Calculated properties

When the etch step *AlBr + *O + HBr(g) → *AlBr-Br + *O-H (HBr splitting its H-Br bond; once the site has reacted with 1 HBr) on bare α-Al2O3(0001) slab (simulation box with 1.37 nm² in-plane area) is calculated with r²SCAN+rVV10, the position of the slab's highest filled level prior to reaction, with the vacuum level set to zero is -6.95 eV and the lowest unoccupied orbital energy of the initial slab on the absolute vacuum scale is -1.95 eV.
When the etch step (*N)2(*NH)SiF + HF(g) + HF(g) → (*N)2SiF2 + *NH2 + HF(g) (HF breaking the Si-N back bond (to *NH), with a second HF as the proton's relay) on amorphous Si3N4 with 4.3 NH2 and 4.3 NH per nm² (at the Si that starts bonded to F at 1.61, N at 1.70, N at 1.78 and N at 1.82 Å, whose 1.70 Å bond breaks, 1.16 nm² cell) is calculated with r²SCAN+rVV10 (remark: its edge-sharing tetrahedra may be unusually reactive; one patch of a glass that a learned potential made; one site of one small amorphous model; the path runs on past a lower adduct; the surface is metastable, as it has a lower form), the vacuum-referenced energy of the slab's highest occupied state after reaction and desorption of any volatile product is -4.87 eV, the lowest unoccupied energy level of the slab relative to vacuum after the reaction step and removal of any gaseous product is -1.18 eV and the Δμ per cell along the outward normal (final minus initial surface, any gaseous product removed) is -0.16 e Å.
We ran r²SCAN+rVV10 on the etch step (*O)SnF3 + H2O(g) → *OH + SnF3(OH)(g) (H2O breaking the last Sn-O back bond; once the site has reacted with 2 HF; Sn in place of the reacting Si atom; the site also has a dative bond to *OH) on α-cristobalite SiO2(101) with 4.9 single silanols per nm² (1.63 nm² cell) and found that its position of the slab's highest filled level prior to reaction, with the vacuum level set to zero is -8.69 eV and its lowest unoccupied orbital energy of the initial slab on the absolute vacuum scale is -3.07 eV.
When the reaction GeH3SiH3(g) + H* → SiH3* + GeH4(g) (exchange with a surface group; the molecule's Si atom gives one of its own H atoms to the leaving group, and takes the surface's) at a surface Si atom on H-covered Si(001)-2×1 (2.36 nm² cell) is calculated with r²SCAN+rVV10 (remark: its k-points omit Γ, so the gap may be too wide), the ε_HOMO of the starting slab relative to the vacuum level is -5.38 eV, the position of the initial slab's lowest empty electronic state relative to E_vac is -3.40 eV and the vacuum-referenced highest occupied level of the reacted slab once any volatile product has desorbed is -5.38 eV.
We ran r²SCAN+rVV10 on the etch step (*Ge)(*Si)(*SiH)Ge(OH) + H2O(g) → (*Si)(*SiH)Ge(OH)2 + *GeH (H2O breaking the Ge-Ge back bond) on Si0.5Ge0.5(100)-(2×1), with one H on each dimer atom (at the Ge that starts bonded to O at 1.81, Si at 2.40, Si at 2.47 and Ge at 2.45 Å, whose 2.45 Å bond breaks, 1.22 nm² cell) (remark: its k-points omit Γ, so the gap may be too wide; one random arrangement of the alloy) and found that its position of the slab's highest filled level prior to reaction, with the vacuum level set to zero is -5.07 eV and its lowest unoccupied orbital energy of the initial slab on the absolute vacuum scale is -3.41 eV.
When the etch step *OH + *OH → *O + H2O(g) (H2O forming from OH and a neighbouring OH; once the site has reacted with 2 HCl) on bare hex-La2O3(0001) (simulation box with 1.20 nm² in-plane area) is calculated with r²SCAN+rVV10 (remark: the initial surface may have a lower form), the position of the slab's highest filled level prior to reaction, with the vacuum level set to zero is -5.94 eV and the lowest unoccupied orbital energy of the initial slab on the absolute vacuum scale is -1.84 eV.
We ran r²SCAN+rVV10 on the etch step (*Ge)(*GeH)2Ge(CH3) + HCl(g) → (*Ge)(*GeH)GeCl(CH3) + *GeH2 (HCl breaking the Ge-Ge chain bond) on Ge(110) surface with each topmost Ge atom bonded to one H atom (simulation box with 1.36 nm² in-plane area) (remark: its k-points omit Γ, so the gap may be too wide) and found that its position of the slab's highest filled level prior to reaction, with the vacuum level set to zero is -4.87 eV and its lowest unoccupied orbital energy of the initial slab on the absolute vacuum scale is -2.74 eV.
When a neutral Ga atom on Si's site in (11-20) face of 4H-SiC terminated by hydrogen (simulation box cross-sectional area: 1.07 nm2) is calculated with r²SCAN+rVV10 (remark: its k-points omit Γ, so the gap may be too wide), the highest occupied level of the slab (with Ga in the fifth atomic layer, relative to vacuum) is -5.36 eV, the lowest unoccupied level of the slab (with Ga in the fifth atomic layer, relative to vacuum) is -5.22 eV, the highest occupied level of the slab (with Ga in the top atomic layer, without that site's H, relative to vacuum) is -5.32 eV and the lowest unoccupied level of the slab (with Ga in the top atomic layer, without that site's H, relative to vacuum) is -2.45 eV.
When a neutral As atom on Si's site in (11-20) face of 4H-SiC terminated by hydrogen (simulation box cross-sectional area: 1.07 nm2) is calculated with r²SCAN+rVV10 (remark: its k-points omit Γ, so the gap may be too wide), the top of the occupied states of the slab with As in the surface atomic layer, relative to vacuum is -4.46 eV, the E_LUMO of the slab with As in the outermost atomic layer, referenced to the vacuum level is -3.18 eV, the vacuum-aligned HOMO energy of the slab with As in the second atomic layer is -1.97 eV and the LUMO level of the slab with As one layer below the top atomic layer (vacuum level = 0) is -1.87 eV.
We ran r²SCAN+rVV10 on the reaction O-H* + O-SiH3* → (O)2SiH2* + H2 (later ligand exchange; following O-H* + SiH3(NiPr2) → O-SiH3* + HNiPr2; the grafted Si is bonded to one O of the surface) on hydroxylated monoclinic HfO2(001), with 7.6 bridging OH per nm² (1.06 nm² cell) and found that its ε_HOMO of the starting slab relative to the vacuum level is -7.21 eV and its position of the initial slab's lowest empty electronic state relative to E_vac is -2.42 eV.
When a neutral C atom on Si's site in clean Si(001)-2×1, strained by +3.0% in its plane (simulation box cross-sectional area: 2.51 nm2) is calculated with r²SCAN+rVV10 (remark: a bare dimer is flat rather than buckled in some state; its k-points omit Γ, so the gap may be too wide; on this stretched face a flat dimer may be lower), the highest occupied level of the slab (with C in the third atomic layer (between the dimer rows), relative to vacuum) is -5.04 eV, the lowest unoccupied level of the slab (with C in the third atomic layer (between the dimer rows), relative to vacuum) is -4.71 eV, the highest occupied level of the slab (with C in the third atomic layer (under a dimer row), relative to vacuum) is -5.06 eV and the lowest unoccupied level of the slab (with C in the third atomic layer (under a dimer row), relative to vacuum) is -4.79 eV.
We ran r²SCAN+rVV10 on the reaction SiH3* → SiH2* + H* (decomposition of an adsorbed fragment; the group's H moves to a surface Al atom that is three or more bonds from its site, and its Si atom bonds to a surface N atom that is two bonds from its site) at two bonded surface atoms (Al-H and N-SiH3) on (10-10) face of AlN, otherwise bare (simulation box cross-sectional area: 1.23 nm2) (remark: its k-points omit Γ, so the gap may be too wide) and found that its ε_HOMO of the starting slab relative to the vacuum level is -5.62 eV and its position of the initial slab's lowest empty electronic state relative to E_vac is -2.34 eV.
When the reaction HCl(g) → Cl* + H* (dissociative adsorption) at the two atoms of one dimer (bare As and bare As) on clean AlAs(001)-c(4×4)β (dimer in the middle of its block, 1.28 nm² surface cell) is calculated with r²SCAN+rVV10 (remark: its k-points omit Γ, so the gap may be too wide), the ε_HOMO of the starting slab relative to the vacuum level is -5.33 eV and the position of the initial slab's lowest empty electronic state relative to E_vac is -4.15 eV.
We ran r²SCAN+rVV10 on the etch step (*N)(*O)2Si(NH2) + HF(g) → (*N)(*O)SiF(NH2) + *OH (HF breaking the Si-O back bond, with a neighbouring group of the surface as the proton's relay) on Si2N2O (amorphous, surface groups per nm²: 1.7 NH2, 3.4 OH, 3.4 NH) (at the Si atom initially bonded to two O (1.63, 1.64 Å) and two N (1.71, 1.72 Å), 1.63 Å bond cleaved, 1.18 nm² surface cell) (remark: one patch of a glass that a learned potential made; one site of one small amorphous model; the surface is metastable, as it has a lower form) and found that its position of the slab's highest filled level prior to reaction, with the vacuum level set to zero is -5.58 eV and its lowest unoccupied orbital energy of the initial slab on the absolute vacuum scale is -1.14 eV.
We ran r²SCAN+rVV10 on the etch step NF3(g) → F (on 1 Mg) + NF2 (on 3 Mg and 1 O), with the surface's O-Mg and Mg-O parted (NF3 breaking its N-F bond) on pristine MgO(100) (simulation box with 1.41 nm² in-plane area) and found that its position of the slab's highest filled level prior to reaction, with the vacuum level set to zero is -5.47 eV, its lowest unoccupied orbital energy of the initial slab on the absolute vacuum scale is -1.40 eV and its outward dipole moment of the cell at the TS relative to the unreacted surface is -0.39 e Å.
When the etch step *AsH2 + *AsH → *As + AsH3(g) (AsH3 forming from AsH2 and a neighbouring AsH; once the site has reacted with 3 HCl) on pristine In0.5Ga0.5As(110) (simulation box with 1.46 nm² in-plane area) is calculated with r²SCAN+rVV10 (remark: its k-points omit Γ, so the gap may be too wide; the alloy is an ordered stand-in; the initial surface may have a lower form), the position of the slab's highest filled level prior to reaction, with the vacuum level set to zero is -5.87 eV and the lowest unoccupied orbital energy of the initial slab on the absolute vacuum scale is -4.53 eV.
When the reaction O-H* + O-Ta(NMe2)4* → (O)2Ta(NMe2)3* + HNMe2 (later ligand exchange; following O-H* + Ta(NMe2)5 → O-Ta(NMe2)4* + HNMe2; the grafted Ta is bonded to two O of the surface) on hydroxylated monoclinic-phase ZrO2(001) at 7.5 bridging OH per nm² (simulation box cross-sectional area: 1.07 nm2) is calculated with r²SCAN+rVV10, the ε_HOMO of the starting slab relative to the vacuum level is -4.69 eV, the position of the initial slab's lowest empty electronic state relative to E_vac is -2.04 eV and the outward dipole moment of the cell at the transition state relative to the unreacted surface is 0.13 e Å.